## reaction of GaF3 with H2O2 to form Ga(OOH)F2 and HF in the gas phase
collision-limit rate theory on r2SCAN-D4//ωB97X-D3(BJ) results
remark: the same calculation in ωB97M-V missed its lab check on rates; no saddle was found, and the real rate may be far lower
log10 k∞ at 100 °C (upper limit, k∞ in cm³ molecule⁻¹ s⁻¹): -12.6
log10 k∞ at 200 °C (upper limit, k∞ in cm³ molecule⁻¹ s⁻¹): -11.9
log10 k∞ at 300 °C (upper limit, k∞ in cm³ molecule⁻¹ s⁻¹): -11.5
log10 k∞ at 400 °C (upper limit, k∞ in cm³ molecule⁻¹ s⁻¹): -11.1